{"formula": "4H-carborundum", "case": "fluorine on the carbon site neighboring germanium on the silicon site, 4H polytype, charge 0, spin 1/2, on the hexagonal site of Si and the quasi-cubic site of C, about C1 symmetry, nucleus: C with 4 Si at 1.87 to 1.90 Å, 4.41 Å from the atom with the most spin", "xc": "r2SCAN on HSE06 geometries", "remark": "in a test radical the isotropic part was over 25% off the all-electron value", "isotropic ¹³C hyperfine coupling a [MHz]": 31.4, "axial ¹³C hyperfine coupling b (A∥ = a + 2b) [MHz]": 1.54}
{"formula": "cubic diamond (carbon)", "case": "germanium at a substitutional site neighboring a vacancy, charge +1, spin 1/2, about C2h symmetry, nucleus: C with 4 C at 1.54 to 1.56 Å, 2.46 Å from the atom with the most spin, mean of 2 alike", "xc": "PBEsol on HSE06 geometries", "isotropic ¹³C hyperfine coupling a [MHz]": 7.67, "axial ¹³C hyperfine coupling b (A∥ = a + 2b) [MHz]": 2.15, "net spin on the atom (in its Voronoi cell) [electrons]": 0.015}